Simulation summary

tetragonal TaF₄ [No. 139], -2% (001) biaxial strain; vdW-DF3-opt1; volume: 12.2 Å³ per atom
cubic BiIrTi₆ [No. 200], +1.5% biaxial strain in (001), no Poisson relaxation; PET-OMat-S (machine-learned potential) (remark: without LO-TO splitting); highest zone-center phonon: 307 cm⁻¹